Simulation summary

TiVCo2P2 (P-4m2) | GGA-PBEsol | enthalpy of formation: -0.85 eV atom⁻¹